First-principles data

## PbSi5C5Sn (No. 6)
GGA-PBEsol results
Pb-site bond length averaged over the 4 nearest neighbours: 2.852 Å

## CdPbSSe (No. 8)
GGA-PBE results
Pb-site bond length averaged over the 4 nearest neighbours: 2.953 Å

## SnGePb3 (Cm)
GGA-PBEsol results
Pb-site bond length averaged over the 4 nearest neighbours: 2.905 Å

## PbSi2N4 (Cc)
GGA-PBEsol results
Pb-site bond length averaged over the 4 nearest neighbours: 2.077 Å